Simulation summary

Compound	Case	Theory	Remark	Result
zircon-type hafnium(IV) silicate	titanium–fluorine defect pair (TiHf–FO), ground-state configuration in each charge state	DD-r2SCAN	the supercell may bias an open shell's anisotropy; not checked against measurements	dE_f/dε_∥ ((001) biaxial strain, tension positive, charge state -1, E<sub>F</sub> = E<sub>VBM</sub>) -129 meV/%; dE_f/dε for uniaxial stress ∥ [100] (ε > 0 in tension, q = -1, E<sub>F</sub> = E<sub>VBM</sub>, min. over orientations) -95 meV/%; max. dE_f/dε over orientations (uniaxial stress ∥ [100], tensile ε > 0, q = -1, E<sub>F</sub> = E<sub>VBM</sub>) -27 meV/%
amorphous In-Ga-Zn oxide (In:Ga:Zn = 2:3:1)	Ga atom (bonded to 4 O; 3.52 Å from the defect) at an O vacancy (charge +2; the missing O was bonded to 1 In and 2 Ga; nearest metals In at 2.0 Å, Ga at 2.3 Å, Ga at 2.5 Å, Ga at 3.5 Å and Ga at 3.7 Å)	r2SCAN	not checked against measurements; a learned potential made the glass; includes a lasting rearrangement of the glass; without the cell's charged background, about 0.2 eV higher per unit of positive charge; with the core hole its sign may differ	initial-state contribution to the Ga 1s binding energy shift from the average over Ga atoms in the defect-free film -0.22 eV; Ga 1s BE shift (initial state only, same atom, defective minus pristine) -0.33 eV
amorphous oxide of Ga and Zn in the atomic ratio 1:5	O atom (bonded to 5 Zn; 2.91 Å from the defect) at interstitial H (charge +1; as a hydroxyl; nearest metals Zn at 2.4 Å, Zn at 2.5 Å, Zn at 2.5 Å, Zn at 2.6 Å and Zn at 2.8 Å)	r2SCAN	such values missed their lab check; a learned potential made the glass; includes a lasting rearrangement of the glass	¹⁷O QCC (C_Q) 2.81 MHz; quadrupolar asymmetry 0.07
O interstitial near the amorphous HfO<sub>2</sub>/amorphous InGa<sub>3</sub>Zn<sub>2</sub>O<sub>8</sub> interface	depth 2.5 Å in a-HfO<sub>2</sub> from interface 1, q = +2: 2 Hf and 1 O neighbours, q = -2: 3 Hf and 1 Zn neighbours	HSE06	one site in one model; a metastable level; includes a wider rearrangement of the stack; the defect moves or rebonds away from this site; this method missed its lab check; includes rebonding	unrelaxed trap level (-1 → -2, initial-state geometry) above the valence band top of amorphous InGa<sub>3</sub>Zn<sub>2</sub>O<sub>8</sub> 3.93 eV; energy gained by relaxing the defect in charge state -2 from the geometry of charge state -1 1.90 eV; mass-weighted displacement ΔQ between charge states -1 and -2 14.6 amu^½ Å